Simulation summary

We ran DFT (r2SCAN) on an O atom (bonded to 1 In and 2 Ga; 2.76 Å from the defect) at an O vacancy holding one H (charge +1; as H on metal; the missing O was bonded to 2 In and 1 Ga; nearest metals Ga at 1.9 Å, In at 2.1 Å, In at 2.7 Å, In at 3.3 Å and In at 3.5 Å) in amorphous In-Ga mixed oxide with a molar In-to-Ga ratio of 2:1 (remark: such values missed their lab check; a learned potential made the glass) and found that its quadrupole coupling C_Q of ¹⁷O is 5.78 MHz and its field-gradient asymmetry η is 0.13.
When Mg on Al's site in luzonite Ga3AlAs4 (P-43m) (an ordered alloy, with the pure elements as reservoirs) is calculated with hybrid DFT (HSE06) (remark: not checked against measurements), the formation energy with Fermi level in mid gap is 0.44 eV, the most stable charge with Fermi level in mid gap is -1 e and the formation energy with Fermi level at valence band top (charge -1) is 1.28 eV.